First-principles data

In$_4$GaSb$_2$P$_3$ (Cm) by PBEsol => energy of mixing from In4GaP5 and In4GaSb5 in the Imm2 structure 43.64 meV/atom